Calculations on Pd₂Ir [#139] (at 4 GPa) with r²SCAN yield a calculated E_gap of 0.00 eV.
With GGA-PBEsol, we obtain for ScGe₃O₆H₃ [#160] (at 3 GPa) an average volume per atom of 12.3 Å^3/atom.
Calculations on thortveitite-type Sc2Ge2O7 [C2/m] (at 12 GPa) with HSE (remark: doubtful: two programs disagree under PBEsol) yield a mean nearest-neighbor separation of 1.776 Å.
In the lab, LaSi2 (I41/amd) shows a density of 5 g/cm³ (tetragonal, ThSi2 type) and a = 4.28, c = 13.75 Å (C_c (ThSi2 type)). Calculations on α-ThSi2-type LaSi2 [I41/amd] with GGA-PBEsol yield a volumetric mass density of 5.140 g cm⁻³, a mean nearest-neighbor separation of 2.609 Å, a lattice parameter along the a axis of 4.266 Å, a c of 13.85 Å and an avg. NN distance at the La site (12 neighbors) of 3.201 Å.
With GGA-PBEsol, we obtain for Fe₂YGeP [#107] (+1.2% uniaxial strain parallel to [110]) a calculated E_gap of 0.00 eV.
With GGA-PBEsol, we obtain for CuCaCl₄ [#140] an average volume per atom of 22.0 Å^3/atom.
Calculations on ordered Ga₀.₅Al₀.₅N [#29] with r²SCAN yield an electron band mass of 0.26 m_e.
Calculations on C₅H₉F₄Hg₂NO₂ [#1] with rVV10 yield a calculated direct band gap of 2.098 eV.
With vdW-DF-C09, we obtain for CaMnWO6 [P312] a net magnetization of 0.33 μB/atom.
Calculations on Mo3Si5C8 [P3m1] with r²SCAN yield an enthalpy of formation of 0.09 eV atom⁻¹.
With HSE, we obtain for Sn₂IrRhBa [#119] (biaxially strained by +2.4% in the (100) plane, cell otherwise fixed) a mean density of states in a window of roughly ±0.2 eV centred on E_F of 0.264 states/eV per atom, a strain-induced change in total energy of 12.22 meV atom⁻¹ and an average in-plane stress (tensile positive) of 3.274 GPa.
With HSE, we obtain for MoSi2-type PdTi₂ [#139] a mean density of states in a window of roughly ±0.2 eV centred on E_F of 0.449 states/eV per atom and a Fermi-surface average of v_F of 5.878 10⁵ m/s.